adsorbed iron cluster of 3 atoms on clean ZrN(100), most stable of the structures adsorbed flat by r2SCAN+rVV10 (remark: its magnetic state differs between methods) -> shortest Fe-Fe bond length in the cluster 2.46 Å, nearest-neighbor distance to a surface N atom 1.89 Å, net Bader charge of the cluster -0.30 e, sum of the Hirshfeld spin moments of the cluster atoms 9.4 μ_B, cluster–substrate binding energy excluding the relaxation of the detached cluster (positive = bound) 6.83 eV